Q: What does optB88-vdW//rev-vdW-DF2 give for an adlayer of CH3O on Si-terminated IrSi(011) (axes b < a < c) (1.57 nm² cell) (remark: not checked against measurements; the surface itself rearranges; may be far too high, as forms that rebuild the surface were set aside)?
A: The mean formation energy per adsorbate at 12.7 per nm², referenced to CH4(g), H2O(g) and H2(g) is 0.83 eV.

Q: What does RPBE//rev-vdW-DF2 give for adsorbed NH on Si-terminated PtSi(011), with lattice axes ordered b < a < c (A = 1.58 nm²) (remark: not checked against measurements; the surface itself rearranges; may be far too high, as forms that rebuild the surface were set aside)?
A: The average formation energy per adsorbate with respect to NH3 and H2 gases, 10.1 adsorbates/nm² is 0.67 eV and the average formation energy per adsorbate with respect to NH3 and H2 gases, 13.3 adsorbates/nm² is 0.93 eV.

Task: estimate the r2SCAN+rVV10//rev-vdW-DF2 result for Ti adlayer on γ-TiAl (110), Al termination (A = 1.37 nm²) (remark: not checked against measurements; the surface itself rearranges; the slab's lower magnetic state isn't used).
Answer: adsorbate formation energy averaged over the layer, 18.3 nm⁻², taking Ti(s) as the zero of energy for Ti 0.13 eV

Task: estimate the optB88-vdW//rev-vdW-DF2 result for an adlayer of atomic Ti on Si-terminated C54-TiSi2(111) (1.36 nm² cell) (remark: not checked against measurements; the surface itself rearranges; at best metastable in rev-vdW-DF2; lies above a mixture of thinner and denser layers in rev-vdW-DF2; may be far too high, as forms that rebuild the surface were set aside).
Answer: adsorbate formation energy averaged over the layer, 8.8 nm⁻², taking Ti(s) as the zero of energy for Ti -0.05 eV

Task: estimate the RPBE//rev-vdW-DF2 result for an adlayer of TaCp on Al-terminated Al3Ta(110) (A = 1.4 nm²) (remark: not checked against measurements; a forced packing, past saturation).
Answer: mean formation energy per adsorbate at 5.0 per nm², against Ta(s), CH4(g) and H2(g) 7.66 eV

Task: estimate the r2SCAN+rVV10//rev-vdW-DF2 result for CN adsorbed on Mo(110) (A = 1.12 nm²).
Answer: mean formation energy per adsorbate at 6.2 per nm², referenced to CH4(g), NH3(g) and H2(g) 0.85 eV and mean formation energy per adsorbate at 7.1 per nm², referenced to CH4(g), NH3(g) and H2(g) 0.91 eV

Q: What does r2SCAN+rVV10//rev-vdW-DF2 give for CH3O adsorbed on Pt(111) (A = 1.29 nm²)?
A: The mean formation energy per adsorbate at 0.8 per nm², referenced to CH4(g), H2O(g) and H2(g) is 1.42 eV, the mean formation energy per adsorbate at 3.1 per nm², referenced to CH4(g), H2O(g) and H2(g) is 1.54 eV, the mean formation energy per adsorbate at 4.7 per nm², referenced to CH4(g), H2O(g) and H2(g) is 1.54 eV, the mean formation energy per adsorbate at 6.2 per nm², referenced to CH4(g), H2O(g) and H2(g) is 1.58 eV, the mean formation energy per adsorbate at 7.8 per nm², referenced to CH4(g), H2O(g) and H2(g) is 1.63 eV and the mean formation energy per adsorbate at 8.6 per nm², referenced to CH4(g), H2O(g) and H2(g) is 1.73 eV.

Task: estimate the rev-vdW-DF2 result for the Cp-covered NiSi2(111) surface terminated by Si (A = 1.54 nm²) (remark: not checked against measurements; lies above a mixture of thinner and denser layers in rev-vdW-DF2).
Answer: average formation energy per adsorbate with respect to CH4 and H2 gases, 3.3 adsorbates/nm² 5.49 eV and average formation energy per adsorbate with respect to CH4 and H2 gases, 4.6 adsorbates/nm² 5.77 eV